With rev-vdW-DF2, we obtain for CH on O-precovered Ir(111) (9.7 O/nm²) (A = 1.03 nm²) (remark: the layer rearranges into a higher form than its reference, and a lower one may exist; the search may have missed a lower arrangement of the layer) a d(C_ads–Ir_surf), shortest of 2.00 Å and a C–H bond distance in the adsorbate of 1.10 Å.